{"formula": "Nb on Sn's site in free-standing monolayer 1T-SnS2", "xc": "dielectric-dependent range-separated hybrid r²SCAN", "remark": "such values missed their lab check", "ε(+/0) − Ev [eV]": 1.71, "Ec − ε(+/0) [eV]": 1.87, "Fermi-level position of the +1/0 charge-state transition, with the vacuum level as zero [eV]": -6.32, "ε(0/-) − Ev [eV]": 2.52, "Ec − ε(0/-) [eV]": 1.06, "Fermi-level position of the 0/-1 charge-state transition, with the vacuum level as zero [eV]": -5.50}
{"formula": "bixbyite In2O3", "sg": "Ia-3", "case": "N on O's site next to Zn on In's site, in its lowest form at each charge", "xc": "DD-r²SCAN", "remark": "its two charges lie on unlike sites or axes; not checked against measurements", "ε(3+/2+) − Ev [eV]": 1.39, "dε(+3/+2)/dP, referenced to the VBM [meV/GPa]": -35, "pressure coefficient of the (+3/+2) transition level relative to the conduction band, as depth below the CBM [meV/GPa]": 70}